1. pristine (10-10)-oriented slab of wurtzite-phase ZnO, surface Zn atom (bonded to 3 O, and to Cl of the adsorbate; level with the adsorbate-free surface's top heavy atom; one of 3 alike) beside the adsorbed product of the step SiCl3* → SiCl2* + Cl* (earlier: Si2Cl6 dissociates at its bond to SiCl3; SiCl3 = trichlorosilyl), coverage 0.75 per nm²: r2SCAN ΔSCF on r2SCAN+rVV10 geometries (remark: its lab check passed, but had no case like this; its calibration, in a metal, may not carry over; the product may have lower forms) core-level Zn 2p3/2 binding energy (from the vacuum level of the adsorbate-free surface, calibrated to one measured line) 1026.36 eV